Relaxed structures from a DFT study of interstitial As in GaAs (F-43m)

They can include metastable forms and reference structures, such as a clean host or a free molecule. Learned potentials proposed many of the starting structures, and made any amorphous part.

A periodic cell (As109Ga108, charge +1), relaxed in HSE06:
217
Lattice="0 0 -17.0037 17.0042 0 0 0 -17.0043 0" pbc="T T T"
Ga 14.214 -14.228 -16.988
Ga 0.001 -11.341 -17.001
Ga 2.824 -8.497 -16.999
Ga 0.005 -5.664 -17.001
Ga 5.644 -5.645 -16.99
Ga 11.311 -5.634 -16.968
Ga 2.83 -2.831 -17
Ga 8.49 -2.825 -16.995
Ga 14.174 -2.824 -17.001
Ga 0.012 -0.013 -17.001
Ga 11.524 -11.518 -16.824
Ga 8.339 -8.355 -16.828
As 1.415 -15.588 -15.588
As 7.079 -15.592 -15.586
As 12.751 -15.598 -15.582
As 4.24 -12.758 -15.584
As 9.883 -12.779 -15.563
As 15.591 -12.758 -15.584
As 1.412 -9.919 -15.586
As 4.241 -7.08 -15.582
As 15.588 -7.08 -15.584
As 1.416 -4.248 -15.583
As 7.068 -4.231 -15.575
As 12.759 -4.237 -15.577
As 4.24 -1.41 -15.586
As 9.915 -1.414 -15.585
As 15.589 -1.414 -15.584
As 7.032 -9.936 -15.547
As 12.805 -9.896 -15.507
As 9.867 -6.957 -15.464
Ga 2.828 -17.001 -14.168
Ga 0.005 -14.173 -14.169
Ga 5.664 -14.171 -14.171
Ga 11.339 -14.189 -14.153
Ga 2.828 -11.335 -14.167
Ga 0.005 -8.498 -14.167
Ga 2.83 -5.661 -14.163
Ga 14.172 -5.662 -14.164
Ga 0 -2.832 -14.167
Ga 5.651 -2.819 -14.163
Ga 11.336 -2.821 -14.162
Ga 8.497 -0.003 -14.167
Ga 14.175 -0.003 -14.162
Ga 14.214 -11.354 -14.114
Ga 8.494 -11.321 -14.144
Ga 5.638 -8.489 -14.14
Ga 11.306 -8.46 -14.137
Ga 8.465 -5.565 -14.068
As 4.246 -15.586 -12.756
As 15.59 -15.587 -12.755
As 1.415 -12.754 -12.754
As 7.079 -12.756 -12.75
As 1.416 -7.081 -12.75
As 15.589 -4.248 -12.751
As 1.415 -1.415 -12.753
As 9.914 -15.595 -12.747
As 12.751 -12.76 -12.744
As 4.236 -9.92 -12.742
As 9.914 -9.91 -12.739
As 15.609 -9.909 -12.728
As 7.068 -7.072 -12.734
As 12.758 -7.073 -12.739
As 4.246 -4.246 -12.748
As 9.927 -4.198 -12.701
As 7.077 -1.413 -12.749
As 12.758 -1.414 -12.749
Ga 2.828 -14.174 -11.341
Ga 8.497 -14.175 -11.335
Ga 14.175 -14.18 -11.335
Ga 0.012 -11.341 -11.325
Ga 5.66 -11.337 -11.334
Ga 11.335 -11.338 -11.331
Ga 2.83 -8.499 -11.331
Ga 8.489 -8.493 -11.326
Ga 14.173 -8.498 -11.326
Ga 0 -5.665 -11.334
Ga 5.652 -5.662 -11.32
Ga 11.335 -5.659 -11.322
Ga 2.829 -2.832 -11.334
Ga 8.49 -2.811 -11.311
Ga 14.172 -2.833 -11.335
Ga -0.001 -0.001 -11.336
Ga 5.659 0.001 -11.338
Ga 11.338 -0.003 -11.335
As 1.415 -15.59 -9.922
As 7.077 -15.593 -9.925
As 12.758 -15.593 -9.924
As 4.24 -12.756 -9.928
As 9.915 -12.757 -9.924
As 15.589 -12.758 -9.924
As 1.425 -9.92 -9.921
As 7.076 -9.92 -9.92
As 12.753 -9.92 -9.92
As 4.243 -7.084 -9.912
As 9.916 -7.083 -9.917
As 15.591 -7.081 -9.917
As 1.416 -4.251 -9.918
As 7.078 -4.249 -9.913
As 12.758 -4.246 -9.917
As 4.247 -1.418 -9.919
As 9.923 -1.418 -9.92
As 15.588 -1.417 -9.921
Ga 0 -14.175 -8.506
Ga 5.651 -14.179 -8.519
Ga 11.336 -14.18 -8.517
Ga 2.83 -11.342 -8.506
Ga 8.49 -11.347 -8.513
Ga 14.174 -11.341 -8.514
Ga 0.017 -8.498 -8.518
Ga 5.662 -8.503 -8.502
Ga 11.338 -8.501 -8.508
Ga 2.831 -5.667 -8.499
Ga 8.498 -5.668 -8.501
Ga 14.176 -5.66 -8.506
Ga 0 -2.834 -8.504
Ga 5.66 -2.838 -8.5
Ga 11.338 -2.834 -8.504
Ga 2.829 -0.004 -8.506
Ga 8.49 -0.027 -8.526
Ga 14.173 -0.003 -8.505
As 4.246 -15.594 -7.092
As 9.927 -15.641 -7.14
As 15.589 -15.591 -7.09
As 1.416 -12.759 -7.09
As 7.068 -12.767 -7.107
As 12.759 -12.765 -7.101
As 4.24 -9.921 -7.095
As 9.916 -9.928 -7.102
As 15.616 -9.93 -7.118
As 1.419 -7.086 -7.087
As 7.083 -7.088 -7.083
As 12.755 -7.079 -7.097
As 4.249 -4.255 -7.083
As 15.592 -4.251 -7.086
As 9.916 -4.248 -7.09
As 1.416 -1.42 -7.087
As 7.078 -1.425 -7.089
As 12.758 -1.421 -7.092
Ga 8.465 -14.274 -5.772
Ga 2.83 -14.179 -5.677
Ga 14.172 -14.178 -5.676
Ga 5.644 -11.352 -5.693
Ga 11.311 -11.374 -5.703
Ga 0.005 -11.341 -5.674
Ga 2.831 -8.505 -5.671
Ga 8.5 -8.523 -5.687
Ga 14.227 -8.485 -5.733
Ga 0.01 -5.664 -5.674
Ga 5.666 -5.672 -5.666
Ga 11.342 -5.655 -5.683
Ga 2.831 -2.839 -5.671
Ga 8.498 -2.837 -5.67
Ga 14.176 -2.832 -5.678
Ga 0 -0.003 -5.673
Ga 5.652 -0.018 -5.676
Ga 11.335 -0.016 -5.679
As 9.867 -12.877 -4.381
As 1.416 -15.592 -4.257
As 7.068 -15.608 -4.266
As 12.758 -15.603 -4.265
As 4.241 -12.76 -4.258
As 15.588 -12.758 -4.258
As 1.413 -9.92 -4.255
As 7.048 -9.916 -4.279
As 12.817 -9.934 -4.346
As 4.246 -7.087 -4.251
As 9.893 -7.069 -4.269
As 15.596 -7.077 -4.261
As 1.419 -4.251 -4.252
As 12.755 -4.24 -4.259
As 4.243 -1.426 -4.254
As 9.916 -1.421 -4.256
As 15.591 -1.421 -4.257
As 7.083 -4.255 -4.25
Ga 8.339 -11.513 -2.983
Ga 11.548 -8.326 -3.013
Ga 11.306 -14.205 -2.878
Ga 14.227 -5.605 -2.853
Ga 0.005 -14.175 -2.84
Ga 5.637 -14.202 -2.85
Ga 2.824 -11.343 -2.841
Ga 14.186 -11.332 -2.839
Ga 0.003 -8.496 -2.842
Ga 5.647 -8.509 -2.829
Ga 2.831 -5.667 -2.833
Ga 8.5 -5.651 -2.815
Ga 0.017 -2.82 -2.84
Ga 5.662 -2.836 -2.835
Ga 11.337 -2.83 -2.837
Ga 2.83 -0.007 -2.839
Ga 8.489 -0.012 -2.845
Ga 14.173 -0.012 -2.84
As 10.506 -10.742 -2.231
As 4.236 -15.6 -1.418
As 9.914 -15.603 -1.428
As 15.609 -15.614 -1.429
As 1.412 -12.756 -1.419
As 7.032 -12.795 -1.402
As 12.805 -12.836 -1.442
As 4.232 -9.919 -1.419
As 15.592 -9.918 -1.42
As 1.413 -7.083 -1.418
As 7.048 -7.059 -1.422
As 12.816 -6.992 -1.404
As 4.24 -4.243 -1.417
As 9.916 -4.236 -1.41
As 15.616 -4.22 -1.409
As 1.425 -1.417 -1.418
As 7.076 -1.418 -1.418
As 12.753 -1.418 -1.419
As 10.506 -9.107 -0.596
Ga 2.828 -14.175 -0.003
Ga 8.494 -14.198 -0.017
Ga 5.635 -11.335 -0.003
Ga 14.186 -8.499 -0.007
Ga 5.66 -0.003 -0.001
Ga 11.336 -0.006 -0.001

A periodic cell (As109Ga108, net moment 1 μB), relaxed in HSE06:
217
Lattice="0 0 -17.0037 17.0042 0 0 0 -17.0043 0" pbc="T T T"
Ga 8.517 -14.164 -16.996
Ga 2.85 -14.141 -16.988
Ga 14.15 -14.134 -17.002
Ga 0.001 -11.335 -16.997
Ga 5.683 -11.32 -16.993
Ga 11.331 -11.326 -17
Ga 2.843 -8.51 -16.995
Ga 8.513 -8.498 -16.998
Ga 5.69 -5.688 -16.995
Ga 8.507 -2.834 -16.998
Ga 5.679 -0.001 -16.978
Ga 16.972 -16.855 -16.857
Ga 2.973 -2.973 -16.866
As 7.099 -15.578 -15.576
As 12.757 -15.579 -15.587
As 4.267 -12.733 -15.571
As 9.928 -12.749 -15.579
As 15.584 -12.738 -15.574
As 1.421 -9.919 -15.58
As 7.097 -9.908 -15.576
As 12.752 -9.916 -15.584
As 4.259 -7.09 -15.58
As 9.928 -7.082 -15.583
As 15.584 -7.095 -15.582
As 1.405 -4.295 -15.563
As 7.098 -4.256 -15.577
As 12.764 -4.243 -15.592
As 9.926 -1.413 -15.586
As 15.602 -1.429 -15.59
As 1.433 -15.474 -15.475
As 4.353 -1.451 -15.485
Ga 8.517 -16.998 -14.163
Ga 14.181 -16.998 -14.175
Ga 5.678 -14.164 -14.16
Ga 11.345 -14.167 -14.164
Ga 2.845 -11.32 -14.155
Ga 8.51 -11.334 -14.164
Ga 14.17 -11.326 -14.166
Ga 0.003 -8.505 -14.163
Ga 5.68 -8.497 -14.158
Ga 11.34 -8.501 -14.169
Ga 8.514 -5.671 -14.166
Ga 14.174 -5.665 -14.172
Ga 0.016 -2.833 -14.16
Ga 11.344 -2.831 -14.171
Ga 2.86 -0.001 -14.159
Ga 0.001 -14.088 -14.093
Ga 2.843 -5.688 -14.149
Ga 5.748 -2.846 -14.09
As 12.758 -12.747 -12.751
As 12.755 -7.083 -12.757
As 9.925 -4.247 -12.753
As 15.591 -4.25 -12.754
As 12.761 -1.411 -12.757
As 4.262 -15.578 -12.739
As 9.928 -15.578 -12.748
As 15.59 -15.576 -12.747
As 1.433 -12.703 -12.702
As 7.093 -12.747 -12.745
As 4.262 -9.908 -12.741
As 9.924 -9.915 -12.75
As 15.588 -9.917 -12.748
As 1.419 -7.093 -12.741
As 7.093 -7.078 -12.745
As 4.261 -4.256 -12.74
As 1.427 -1.411 -12.749
As 7.128 -1.401 -12.711
Ga 0.003 -16.999 -11.335
Ga 5.676 -16.998 -11.321
Ga 11.342 -17 -11.338
Ga 2.842 -14.164 -11.322
Ga 8.508 -14.167 -11.33
Ga 14.168 -14.167 -11.334
Ga 5.675 -11.334 -11.329
Ga 11.338 -11.335 -11.335
Ga 17.002 -11.311 -11.309
Ga 2.841 -8.498 -11.326
Ga 8.505 -8.501 -11.333
Ga 14.167 -8.504 -11.342
Ga 0.002 -5.669 -11.334
Ga 5.672 -5.671 -11.324
Ga 11.336 -5.671 -11.343
Ga 2.841 -2.834 -11.331
Ga 8.516 -2.837 -11.322
Ga 14.171 -2.833 -11.338
As 1.419 -15.585 -9.915
As 7.09 -15.578 -9.911
As 12.753 -15.581 -9.92
As 15.586 -12.751 -9.918
As 4.259 -12.749 -9.91
As 9.922 -12.749 -9.916
As 1.422 -9.907 -9.913
As 7.089 -9.915 -9.915
As 12.753 -9.919 -9.92
As 4.255 -7.082 -9.91
As 9.919 -7.083 -9.92
As 15.585 -7.094 -9.931
As 1.418 -4.251 -9.919
As 12.746 -4.252 -9.931
As 7.085 -4.247 -9.913
As 4.252 -1.413 -9.912
As 9.908 -1.405 -9.931
As 15.587 -1.415 -9.922
Ga 2.835 -17.001 -8.494
Ga 8.5 -17 -8.496
Ga 14.168 -17.001 -8.509
Ga 5.674 -14.167 -8.494
Ga 11.337 -14.169 -8.501
Ga 17.002 -14.168 -8.502
Ga 2.838 -11.326 -8.507
Ga 8.504 -11.335 -8.5
Ga 14.167 -11.339 -8.503
Ga 5.67 -8.501 -8.499
Ga 11.332 -8.506 -8.506
Ga 16.998 -8.51 -8.51
Ga 2.836 -5.664 -8.499
Ga 8.496 -5.671 -8.503
Ga 14.16 -5.685 -8.526
Ga 5.667 -2.831 -8.494
Ga 11.296 -2.842 -8.543
Ga 16.996 -2.841 -8.506
As 12.68 -1.404 -7.158
As 4.252 -15.579 -7.081
As 9.918 -15.581 -7.086
As 15.587 -15.588 -7.085
As 12.753 -12.754 -7.085
As 1.414 -12.733 -7.103
As 7.087 -12.747 -7.081
As 4.254 -9.916 -7.086
As 9.918 -9.919 -7.085
As 15.583 -9.923 -7.09
As 1.419 -7.108 -7.111
As 7.081 -7.083 -7.083
As 12.745 -7.089 -7.093
As 9.908 -4.252 -7.092
As 15.569 -4.275 -7.116
As 4.246 -4.243 -7.074
As 1.407 -1.419 -7.087
As 7.081 -1.411 -7.077
Ga 14.034 -2.886 -5.805
Ga 5.663 -16.998 -5.657
Ga 11.329 -17.001 -5.67
Ga 8.505 -14.167 -5.67
Ga 14.17 -14.172 -5.668
Ga 2.836 -14.134 -5.688
Ga 5.672 -11.326 -5.669
Ga 11.335 -11.339 -5.671
Ga 17.001 -11.337 -5.67
Ga 2.833 -8.507 -5.671
Ga 8.496 -8.504 -5.671
Ga 14.159 -8.513 -5.679
Ga 5.666 -5.665 -5.665
Ga 11.312 -5.685 -5.678
Ga 16.987 -5.719 -5.715
Ga 2.81 -2.83 -5.664
Ga 8.5 -2.833 -5.668
Ga 16.975 -0.033 -5.66
As 15.418 -1.499 -4.42
As 1.427 -15.56 -4.284
As 12.754 -15.588 -4.251
As 9.921 -12.751 -4.252
As 4.264 -12.738 -4.254
As 1.418 -9.923 -4.253
As 7.09 -9.917 -4.251
As 12.749 -9.923 -4.255
As 4.256 -7.095 -4.254
As 9.907 -7.094 -4.253
As 15.576 -7.103 -4.263
As 1.42 -4.337 -4.312
As 12.723 -4.275 -4.269
As 9.916 -1.415 -4.251
As 7.091 -15.576 -4.248
As 15.589 -12.757 -4.249
As 7.084 -4.25 -4.247
As 4.248 -1.429 -4.237
Ga 16.786 -3.089 -3.053
Ga 2.981 -16.855 -2.867
Ga 14.123 -5.719 -2.852
Ga 14.178 -0.033 -2.863
Ga 8.503 -16.999 -2.832
Ga 0.007 -14.171 -2.827
Ga 11.337 -14.168 -2.836
Ga 5.745 -14.088 -2.834
Ga 2.841 -11.335 -2.833
Ga 8.53 -11.311 -2.836
Ga 14.169 -11.337 -2.837
Ga 5.675 -8.505 -2.831
Ga 11.328 -8.51 -2.84
Ga 16.997 -8.514 -2.841
Ga 2.829 -5.7 -2.834
Ga 8.504 -5.669 -2.833
Ga 5.679 -2.833 -2.818
Ga 11.332 -2.841 -2.842
As 0.468 -0.952 -2.367
As 9.924 -15.585 -1.416
As 15.555 -15.56 -1.407
As 4.363 -15.474 -1.401
As 1.421 -12.747 -1.413
As 7.136 -12.703 -1.401
As 12.736 -12.734 -1.42
As 4.258 -9.919 -1.414
As 9.925 -9.907 -1.412
As 15.585 -9.923 -1.416
As 1.417 -7.108 -1.417
As 7.097 -7.093 -1.415
As 12.728 -7.108 -1.416
As 4.275 -4.295 -1.429
As 9.919 -4.251 -1.416
As 15.527 -4.337 -1.415
As 7.089 -1.411 -1.407
As 12.751 -1.419 -1.428
As 2.142 -0.888 -0.692
Ga 11.344 -17.001 0
Ga 14.167 -8.507 -0.001
Ga 0 -5.7 -0.005
Ga 11.339 -5.664 0.001
Ga 14.175 -2.83 -0.024
